First-principles data

When Mo_Si at the Si core of the basal-plane 90° Shockley partial dislocation in SiC (P63mc) (4H polytype, Burgers vector 1/3⟨1-100⟩, line along ⟨11-20⟩, glide plane (0001), core structure: glide set, with the double-period reconstruction, one defect per 12.3 Å of line) is calculated with r2SCAN meta-GGA (remark: not checked against measurements), the +1/0 charge-state transition energy at the dislocation core, referenced to the bulk valence band edge is 1.01 eV, the 0/-1 charge-state transition energy at the dislocation core, referenced to the bulk valence band edge is 2.27 eV, the charge transition level ε(+2/+1) in the bulk, relative to the VBM is 0.33 eV and the charge transition level ε(+1/0) in the bulk, relative to the VBM is 0.88 eV.
When interstitial Cr at the perfect screw dislocation in Si (Fd-3m) (Burgers vector 1/2⟨110⟩, line along ⟨110⟩, core structure: glide set, reconstructed with a double period, one defect per 15.4 Å of line) is calculated with r2SCAN meta-GGA (remark: not checked against measurements), the +1/0 charge-state transition energy at the dislocation core, referenced to the bulk valence band edge is 0.38 eV and the charge transition level ε(+1/0) in the bulk, relative to the VBM is 0.71 eV.
We ran HSE06 on r²SCAN geometries on O_As at the As core of the 90° Shockley partial dislocation in GaAs (F-43m) (Burgers vector 1/6⟨112⟩, line along ⟨110⟩, glide plane (111), core structure: glide set, with the double-period reconstruction, one defect per 16.0 Å of line) (remark: not checked against measurements; includes the potential of a charged line, which depends on the cell) and found that its -1/-2 charge-state transition energy at the dislocation core, referenced to the bulk valence band edge is 0.93 eV and its -2/-3 charge-state transition energy at the dislocation core, referenced to the bulk valence band edge is 0.96 eV.